When Ba₂ZrTiO₆ (Fm3̄m, no. 225) (-2% biaxial strain in the (001) plane) is calculated with DFT (r2SCAN), the energy relative to the unstrained cell is 12.91 meV/atom and the mean in-plane stress, positive in tension is -7.848 GPa. When CO2 (P42/mnm) (at 9 GPa) is calculated with r²SCAN+D3(BJ)-ATM, the computed band gap is 1.5 eV. When ZnInPS (R3m, no. 160) is calculated with DFT (PBEsol), the elastic constant C13 is 40.21 GPa, the elastic constant C33 is 128.2 GPa and the elastic constant C44 is 27.16 GPa. We ran WC on a sheet of In2SeS and found that its computed band gap is 1.7 eV. We ran PBE+D3(BJ) on W3TiS6Se2 (Imm2) and found that its density is 7.240 g/cm³, its mean distance to the nearest neighbour is 2.425 Å, its lattice constant a is 3.211 Å, its lattice constant b is 24.26 Å, its lattice constant c is 5.592 Å and its mean distance from the Ti site to its 6 nearest neighbours is 2.420 Å. We ran DFT (PBE) on ordered NiGe₀.₂₅Si₀.₇₅ (Pm, no. 6) (remark: doubtful: it includes the strain energy of another functional's geometry) and found that its formation energy is -0.4 eV/atom. We ran DFT (r2SCAN) on rock-salt lanthanum monoselenide (Fm3̄m, no. 225) and found that its elastic constant C44 is 18.06 GPa, its Poisson's ratio (Hill average) is 0.298, its longitudinal speed of sound in a polycrystal is 4.322 km/s, its transverse speed of sound in a polycrystal is 2.320 km/s and its elastic Debye temperature is 252.8 K. As measured, it has a Debye temperature of 231 K (NaCl type, calorimetric, from specific heat at helium temperatures). When Sn₃Si₄C₅Ge₂ (Cm, no. 8) (-0.8% biaxial strain in the (001) plane) is calculated with DFT (PBEsol), the lattice constant a is 13.15 Å, the lattice constant b is 3.144 Å, the lattice constant c is 10.11 Å, the density is 5.360 g/cm³, the mean distance to the nearest neighbour is 2.034 Å and the shortest distance from C to its first shell of neighbours is 1.827 Å. When tetragonal Ru2Si3 (P-4c2) (-3% uniaxial strain along [001]) is calculated with HSE06@PBE, the computed smallest direct gap is 0.696 eV. As measured, unstrained Ru2Si3 (high-temperature, P-4c2) has a band gap of 0.44 eV (thermal gap). When PtNiGe₂ (Pmc2₁, no. 26) (-0.5% uniaxial strain along [100]) is calculated with DFT (PBE), the volume is 15 Å³/atom. When MoSn2S6 (C2/m) is calculated with rev-vdW-DF2, the lattice constant a is 13.03 Å, the lattice constant b is 3.531 Å, the lattice constant c is 8.575 Å, the density is 4.508 g/cm³, the mean distance to the nearest neighbour is 2.485 Å and the β of the conventional cell is 101.0 °. When Ti₇Ru₃Al₄ (P4mm, no. 99) is calculated with MACE-MPA-0 (machine-learned potential), the lowest optical phonon at the zone centre (negative if imaginary) is 48.37 cm⁻¹.